Calculations on tetragonal MgBeSi<sub>2</sub>P<sub>4</sub> (space group I-4, tetragonal) with GLLB-SC yield a conduction-band effective mass of 0.39 mₑ.
Calculations on tetragonal ordered ZnSe<sub>0.5</sub>Te<sub>0.5</sub> (space group I-42d, tetragonal) with mBEEF yield a conduction-band effective mass of 0.12 mₑ.
With LDA, we obtain for cubic Rb<sub>2</sub>HgTe (space group Fm-3m, cubic) a conduction-band effective mass of 0.30 mₑ.
Calculations on tetragonal MgZnGeSiP<sub>4</sub> (space group I-4, tetragonal) with LDA yield a conduction-band effective mass of 0.49 mₑ.
With r²SCAN+D3(BJ)-ATM, we obtain for cubic Cs<sub>2</sub>NaAlBr<sub>6</sub> (space group Fm-3m, cubic) a conduction-band effective mass of 0.37 mₑ.
With TASK, we obtain for monoclinic Ag<sub>2</sub>Al<sub>2</sub>SSe<sub>3</sub> (space group C2, monoclinic) a conduction-band effective mass of 0.22 mₑ.
Calculations on rhombohedral Mg<sub>4</sub>SnSe<sub>2</sub>Te<sub>3</sub> (space group R3m, rhombohedral) with HISS yield a conduction-band effective mass of 0.23 mₑ.
Calculations on cubic Ba<sub>2</sub>TiPbO<sub>6</sub> (space group Fm-3m, cubic) with HSE06 yield a conduction-band effective mass of 0.37 mₑ.